Calculated properties

- NiTeO₃ (space group Pnma, No. 62): r2SCAN+U total magnetic moment per atom 0.00 μB/atom
- Cu8In6RhSnO16 (space group R-3m): r2SCAN meta-GGA total magnetic moment per atom 0.00 μB/atom